[r2SCAN on rescaled PBEsol geometries] Co (space group P63/mmc, #194) (remark: not checked against measurements): bulk ballistic conductance per unit area along [1-210] at 300 K = 1.06 ×10¹⁵ S/m²
[RPBE on rescaled r2SCAN geometries] PtAl (space group P213) (remark: not checked against measurements): bulk ballistic conductance per unit area along [110] at 300 K = 0.226 ×10¹⁵ S/m²
[PBEsol + non-self-consistent spin-orbit coupling on rescaled r2SCAN geometries] molybdenum nitride (Mo2N) (space group I41/amd, #141) (remark: not checked against measurements): bulk ballistic conductance per unit area along [010] at 300 K = 0.941 ×10¹⁵ S/m²
[PBEsol + non-self-consistent spin-orbit coupling on rescaled r2SCAN geometries] Rh (space group Fm-3m, #225) (remark: not checked against measurements): bulk ballistic conductance per unit area along [1-21] at 300 K = 2.28 ×10¹⁵ S/m²
[RPBE on rescaled r2SCAN geometries] tungsten silicide (WSi2) (space group I4/mmm, #139) (remark: not checked against measurements): bulk ballistic conductance per unit area along [110] at 300 K = 0.133 ×10¹⁵ S/m²
[RPBE on rescaled r2SCAN geometries] molybdenum phosphide (MoP) (space group P-6m2, #187) (remark: not checked against measurements): bulk ballistic conductance per unit area along [11-20] at 300 K = 0.604 ×10¹⁵ S/m²
[PBEsol on rescaled r2SCAN geometries] Cu (space group Fm-3m, #225) (remark: not checked against measurements): bulk ballistic conductance per unit area along [1-21] at 300 K = 1.14 ×10¹⁵ S/m²
[PBEsol on rescaled r2SCAN geometries] Cu3Al intermetallic (space group Pmmn, #59), with the a axis shorter than b (remark: not checked against measurements): bulk ballistic conductance per unit area along [010] at 300 K = 0.960 ×10¹⁵ S/m²
[r2SCAN meta-GGA] Ir (space group Fm-3m) (remark: not checked against measurements): bulk ballistic conductance per unit area along [110] at 300 K = 2.01 ×10¹⁵ S/m²
[RPBE on rescaled PBEsol geometries] Pt (space group Fm-3m, #225) (remark: not checked against measurements): bulk ballistic conductance per unit area along [1-10] at 300 K = 2.01 ×10¹⁵ S/m²
[r2SCAN meta-GGA] niobium phosphide (NbP) (space group I41md, #109) (remark: not checked against measurements): bulk ballistic conductance per unit area along [110] at 300 K = 0.0661 ×10¹⁵ S/m²
[r2SCAN meta-GGA] molybdenum silicide (MoSi2) (space group I4/mmm, #139) (remark: not checked against measurements): bulk ballistic conductance per unit area along [110] at 300 K = 0.113 ×10¹⁵ S/m²
[PBEsol on rescaled r2SCAN geometries] rhodium silicide (RhSi) (space group P213, #198) (remark: not checked against measurements): bulk ballistic conductance per unit area along [111] at 300 K = 0.103 ×10¹⁵ S/m²
[PBEsol on rescaled r2SCAN geometries] palladium silicide (Pd2Si) (space group P-62m, #189) (remark: not checked against measurements): bulk ballistic conductance per unit area along [1-100] at 300 K = 0.345 ×10¹⁵ S/m²
[RPBE on rescaled r2SCAN geometries] Ta (space group Im-3m, #229) (remark: not checked against measurements): bulk ballistic conductance per unit area along [100] at 300 K = 1.74 ×10¹⁵ S/m²
[PBEsol on rescaled r2SCAN geometries] NiSi2 (space group Fm-3m) (remark: not checked against measurements): bulk ballistic conductance per unit area along [100] at 300 K = 0.552 ×10¹⁵ S/m²